{"formula": "P on Si's site near the interface of SiO2 on Si0.75Ge0.25(001) strained to Si", "case": "located in Si₀.₇₅Ge₀.₂₅, interface 1 at a distance of 3.5 Å", "xc": "TASK", "remark": "one site in one model; shallow levels aren't counted", "stable charge across the gap of Si0.75Ge0.25 [e]": 1}